According to DFT-r2SCAN, the recoil ejection of SiCl(OH) from the surface of (0001) face of α-quartz SiO2, 9.7 geminal silanols per nm², modified by replacing OH with Cl (0.7 per nm²) (surface-normal impulse toward the vacuum on all of SiCl(OH), linked to the slab by 2 Si–O bonds, its Si located 1.60 Å below the uppermost atom, 1.44 nm² cell at 0 K) has a mean length of its Si-O bonds to the surface (before the kick) of 1.61 Å, a Si-O bond length within the group (before the kick) of 1.61 Å, a Si-Cl bond length within the group (before the kick) of 2.05 Å, a O-H bond length within the group (before the kick) of 0.99 Å, a total Bader charge of the group (before the kick) of 1.62 e and a Bader charge of the kicked Si (before the kick) of 3.16 e.